Calculated properties

Compound  Case  Method  Remark  ΔBE(Ta 4f7/2) vs. the substrate peak [eV]
bare cubic TaN(100), distorted  surface Ta atom (bonded to 5 N, and to O of the adsorbate; 0.1 Å below the adsorbate-free surface's top heavy atom) beside reacted N2O (split into N2 (on Ta) and O (on Ta)), coverage 0.65 per nm²  PBEsol ΔSCF on r²SCAN+rVV10 geometries  its lab check passed, but had no case like this; the thin slab distorts; the surface is metastable, as it has a lower form; the slab is probably too thin, so it may be 0.4 eV off; other products may be lower  0.46